{"compound": "trigonal Ba3Al2MoO8", "space_group": "P-3m1", "method": "r2SCAN+U", "Curie–Weiss temperature [K]": -20}